Computed values

crystal & symmetry & case & functional & remark & result \\
\hline
Ca2GaGeP & P21/m & n-type carriers & HSE06 with spin–orbit coupling & - & S (900 K, doping 1e+18 cm⁻³) 68 μV K⁻¹; S (900 K, doping 1e+19 cm⁻³) -41 μV K⁻¹; S (900 K, doping 1e+20 cm⁻³) -271 μV K⁻¹; S (900 K, doping 1e+21 cm⁻³) -114 μV K⁻¹ \\
YScO3 & P63/mmc & valence-band holes & HSE06 with spin–orbit coupling & - & S (900 K, doping 1e+18 cm⁻³) 817 μV K⁻¹; S (900 K, doping 1e+19 cm⁻³) 619 μV K⁻¹; S (900 K, doping 1e+20 cm⁻³) 422 μV K⁻¹; S (900 K, doping 1e+21 cm⁻³) 233 μV K⁻¹ \\
rock-salt MgS & - & n-type carriers & r²SCAN with spin–orbit coupling & - & S (900 K, doping 1e+18 cm⁻³) -604 μV K⁻¹; S (900 K, doping 1e+19 cm⁻³) -406 μV K⁻¹; S (900 K, doping 1e+20 cm⁻³) -216 μV K⁻¹; S (900 K, doping 1e+21 cm⁻³) -74 μV K⁻¹ \\
DyCuW2O8 & P-1 & valence-band holes & r²SCAN with spin–orbit coupling & The undoped crystal's own electrons and holes change the coefficient by 10 μV/K or more up to 10¹⁸ per cm³ at 900 K, and the second set's often at heavier doping and lower temperature too. Those values hang on the gap, and on giving electrons and holes the same relaxation time. r2SCAN usually makes a gap too narrow. In the DFT code and without spin-orbit coupling, HSE06 gives these bands a gap of 2.37 eV & S (900 K, doping 1e+18 cm⁻³) 483 μV K⁻¹; S (900 K, doping 1e+19 cm⁻³) 581 μV K⁻¹; S (900 K, doping 1e+20 cm⁻³) 386 μV K⁻¹; S (900 K, doping 1e+21 cm⁻³) 188 μV K⁻¹ \\
SiOF2 & Pnna & electrons & r²SCAN with spin–orbit coupling & - & S (900 K, doping 1e+18 cm⁻³) -577 μV K⁻¹; S (900 K, doping 1e+19 cm⁻³) -380 μV K⁻¹; S (900 K, doping 1e+20 cm⁻³) -193 μV K⁻¹ \\
BaCa2O3 & P-3m1 & n-type carriers & r²SCAN with spin–orbit coupling & - & S (900 K, doping 1e+18 cm⁻³) -687 μV K⁻¹; S (900 K, doping 1e+19 cm⁻³) -489 μV K⁻¹; S (900 K, doping 1e+20 cm⁻³) -294 μV K⁻¹; S (900 K, doping 1e+21 cm⁻³) -120 μV K⁻¹ \\
LiSr2Ge3 & Fmmm & n-type carriers & r²SCAN with spin–orbit coupling & The undoped crystal's own electrons and holes change the coefficient by 10 μV/K or more up to 10²¹ per cm³ at 300 K, up to 10²¹ at 600 K and up to 10²¹ at 900 K, and the second set's often at heavier doping and lower temperature too. Those values hang on the overlap, and on giving electrons and holes the same relaxation time. r2SCAN can close a real gap. HSE06 gives these bands no gap & S (900 K, doping 1e+18 cm⁻³) -28 μV K⁻¹; S (900 K, doping 1e+19 cm⁻³) -29 μV K⁻¹; S (900 K, doping 1e+20 cm⁻³) -32 μV K⁻¹; S (900 K, doping 1e+21 cm⁻³) -54 μV K⁻¹ \\
In2BP3O12 & P63/m & valence-band holes & r²SCAN with spin–orbit coupling & The holes are so heavy that they may hop rather than move in bands, which the calculation assumes & S (900 K, doping 1e+18 cm⁻³) 878 μV K⁻¹; S (900 K, doping 1e+19 cm⁻³) 680 μV K⁻¹; S (900 K, doping 1e+20 cm⁻³) 482 μV K⁻¹; S (900 K, doping 1e+21 cm⁻³) 284 μV K⁻¹ \\
Rb2Sn2O3 & R-3m & valence-band holes & r²SCAN with spin–orbit coupling & - & S (900 K, doping 1e+18 cm⁻³) 476 μV K⁻¹; S (900 K, doping 1e+19 cm⁻³) 282 μV K⁻¹; S (900 K, doping 1e+20 cm⁻³) 120 μV K⁻¹ \\
TlScS2 & P63/mmc & n-type carriers & r²SCAN with spin–orbit coupling & The undoped crystal's own electrons and holes change the coefficient by 10 μV/K or more up to 10¹⁸ per cm³ at 900 K, and the second set's often at heavier doping and lower temperature too. Those values hang on the gap, and on giving electrons and holes the same relaxation time. r2SCAN usually makes a gap too narrow. HSE06 gives these bands a gap of 1.27 eV & S (900 K, doping 1e+18 cm⁻³) -405 μV K⁻¹; S (900 K, doping 1e+19 cm⁻³) -575 μV K⁻¹; S (900 K, doping 1e+20 cm⁻³) -384 μV K⁻¹; S (900 K, doping 1e+21 cm⁻³) -190 μV K⁻¹ \\
Rb2Si2O5 & C2/c & n-type carriers & r²SCAN with spin–orbit coupling & - & S (900 K, doping 1e+18 cm⁻³) -545 μV K⁻¹; S (900 K, doping 1e+19 cm⁻³) -348 μV K⁻¹; S (900 K, doping 1e+20 cm⁻³) -162 μV K⁻¹ \\
MgZnSnSe4 & I-4 & valence-band holes & HSE06 with spin–orbit coupling & - & S (900 K, doping 1e+18 cm⁻³) 711 μV K⁻¹; S (900 K, doping 1e+19 cm⁻³) 513 μV K⁻¹; S (900 K, doping 1e+20 cm⁻³) 320 μV K⁻¹; S (900 K, doping 1e+21 cm⁻³) 152 μV K⁻¹ \\
Li4RhH5 & I4/mmm & holes & r²SCAN with spin–orbit coupling & The undoped crystal's own electrons and holes change the coefficient by 10 μV/K or more up to 10²¹ per cm³ at 300 K, up to 10²¹ at 600 K and up to 10²¹ at 900 K, and the second set's often at heavier doping and lower temperature too. Those values, of which some even have their sign reversed, hang on the overlap, and on giving electrons and holes the same relaxation time. r2SCAN can close a real gap & S (900 K, doping 1e+18 cm⁻³) -2 μV K⁻¹; S (900 K, doping 1e+19 cm⁻³) -2 μV K⁻¹; S (900 K, doping 1e+20 cm⁻³) -2 μV K⁻¹; S (900 K, doping 1e+21 cm⁻³) -3 μV K⁻¹ \\
ZrSiSe & P4/nmm & valence-band holes & HSE06 with spin–orbit coupling & - & S (900 K, doping 1e+18 cm⁻³) 15 μV K⁻¹; S (900 K, doping 1e+19 cm⁻³) 17 μV K⁻¹; S (900 K, doping 1e+20 cm⁻³) 29 μV K⁻¹; S (900 K, doping 1e+21 cm⁻³) 65 μV K⁻¹ \\
double perovskite Ba2YSbO6 & - & valence-band holes & HSE06 with spin–orbit coupling & - & S (900 K, doping 1e+18 cm⁻³) 843 μV K⁻¹; S (900 K, doping 1e+19 cm⁻³) 645 μV K⁻¹; S (900 K, doping 1e+20 cm⁻³) 446 μV K⁻¹; S (900 K, doping 1e+21 cm⁻³) 248 μV K⁻¹ \\
Bi2MgTe4 & R-3m & n-type carriers & r²SCAN with spin–orbit coupling & The undoped crystal's own electrons and holes change the coefficient by 10 μV/K or more up to 10¹⁸ per cm³ at 300 K, up to 10¹⁹ at 600 K and up to 10¹⁹ at 900 K, and the second set's often at heavier doping and lower temperature too. Those values hang on the gap, and on giving electrons and holes the same relaxation time. r2SCAN usually makes a gap too narrow. HSE06 gives these bands a gap of 0.16 eV & S (900 K, doping 1e+18 cm⁻³) -73 μV K⁻¹; S (900 K, doping 1e+19 cm⁻³) -115 μV K⁻¹; S (900 K, doping 1e+20 cm⁻³) -143 μV K⁻¹ \\
Na2AgSb & Cmcm & valence-band holes & HSE06 with spin–orbit coupling & - & S (900 K, doping 1e+18 cm⁻³) 619 μV K⁻¹; S (900 K, doping 1e+19 cm⁻³) 494 μV K⁻¹; S (900 K, doping 1e+20 cm⁻³) 311 μV K⁻¹; S (900 K, doping 1e+21 cm⁻³) 167 μV K⁻¹ \\
Zn3InAlO6 & R3m & valence-band holes & HSE06 with spin–orbit coupling & - & S (900 K, doping 1e+18 cm⁻³) 752 μV K⁻¹; S (900 K, doping 1e+19 cm⁻³) 554 μV K⁻¹; S (900 K, doping 1e+20 cm⁻³) 357 μV K⁻¹; S (900 K, doping 1e+21 cm⁻³) 174 μV K⁻¹ \\
Ba2LaSbO6 & C2/m & holes & HSE06 with spin–orbit coupling & The holes are so heavy that they may hop rather than move in bands, which the calculation assumes & S (900 K, doping 1e+18 cm⁻³) 886 μV K⁻¹; S (900 K, doping 1e+19 cm⁻³) 688 μV K⁻¹; S (900 K, doping 1e+20 cm⁻³) 490 μV K⁻¹; S (900 K, doping 1e+21 cm⁻³) 292 μV K⁻¹ \\
MgZn2O3 & P-3m1 & electrons & r²SCAN with spin–orbit coupling & - & S (900 K, doping 1e+18 cm⁻³) -471 μV K⁻¹; S (900 K, doping 1e+19 cm⁻³) -276 μV K⁻¹; S (900 K, doping 1e+20 cm⁻³) -110 μV K⁻¹ \\
BaAg2Hg2O4 & P4/nbm & holes & r²SCAN with spin–orbit coupling & - & S (900 K, doping 1e+18 cm⁻³) 718 μV K⁻¹; S (900 K, doping 1e+19 cm⁻³) 521 μV K⁻¹; S (900 K, doping 1e+20 cm⁻³) 326 μV K⁻¹; S (900 K, doping 1e+21 cm⁻³) 149 μV K⁻¹ \\
Rh2(SO4)3 & R-3 & n-type carriers & r²SCAN with spin–orbit coupling & The electrons are so heavy that they may hop rather than move in bands, which the calculation assumes & S (900 K, doping 1e+18 cm⁻³) -817 μV K⁻¹; S (900 K, doping 1e+19 cm⁻³) -619 μV K⁻¹; S (900 K, doping 1e+20 cm⁻³) -420 μV K⁻¹; S (900 K, doping 1e+21 cm⁻³) -220 μV K⁻¹ \\
K2H7P3O9 & P-1 & n-type carriers & r²SCAN with spin–orbit coupling & - & S (900 K, doping 1e+18 cm⁻³) -745 μV K⁻¹; S (900 K, doping 1e+19 cm⁻³) -547 μV K⁻¹; S (900 K, doping 1e+20 cm⁻³) -348 μV K⁻¹; S (900 K, doping 1e+21 cm⁻³) -147 μV K⁻¹ \\
CaRhIn4 & Pmma & n-type carriers & r²SCAN with spin–orbit coupling & The undoped crystal's own electrons and holes change the coefficient by 10 μV/K or more up to 10²¹ per cm³ at 300 K, up to 10²¹ at 600 K and up to 10²¹ at 900 K, and the second set's often at heavier doping and lower temperature too. Those values, of which some even have their sign reversed, hang on the overlap, and on giving electrons and holes the same relaxation time. HSE06 gives these bands no gap & S (900 K, doping 1e+18 cm⁻³) 3 μV K⁻¹; S (900 K, doping 1e+19 cm⁻³) 3 μV K⁻¹; S (900 K, doping 1e+20 cm⁻³) 3 μV K⁻¹; S (900 K, doping 1e+21 cm⁻³) 5 μV K⁻¹ \\